We ran LAK ΔSCF on r2SCAN geometries on a Ga atom (with a share of the trapped electrons; neighbours O at 1.88, 1.90 and 1.94 Å; nearest metal Ga at 2.37 Å; 1.02 Å from the defect) at an O vacancy with one H 3.0 Å away (charge -1; as H on metal; the missing O was bonded to 3 Ga; the metals nearest to the vacant site are Ga at 1.0 Å, Ga at 1.8 Å, Ga at 2.5 Å, Ga at 3.0 Å and Ga at 3.2 Å) in a-Ga$_{2}$O$_{3}$ (remark: not checked against measurements; a learned potential made the glass; metals trap two of the electrons; includes a lasting rearrangement of the glass; without the cell's charged background, about 0.2 eV higher per unit of positive charge) and found that its Ga 2p core-level shift (CLS) from the mean Ga binding energy in the pristine film is -0.52 eV.

We ran HSE06 ΔSCF on r2SCAN geometries on a Ga atom (with a share of the trapped electrons; neighbours O at 1.88, 1.88 and 1.93 Å; nearest metal Ga at 2.78 Å; 1.5 Å from the defect) at an O vacancy (charge 0; the missing O was bonded to 2 In and 2 Ga; nearest metals Ga at 1.5 Å, In at 1.8 Å, In at 2.2 Å, Ga at 2.5 Å and Ga at 3.7 Å) in amorphous In-Ga oxide (In:Ga = 1:2) (remark: not checked against measurements; a learned potential made the glass) and found that its Ga 2p core-level shift (CLS) from the mean Ga binding energy in the pristine film is -0.14 eV.